First-principles data

Ru(tmm)(CO)2 adsorbed on Al/Ru-terminated RuAl(110), tmm: trimethylenemethane by rev-vdW-DF2 → maximum C-C bond length within the adsorbate 1.48 Å, d_C–O of the adsorbed species 1.24 Å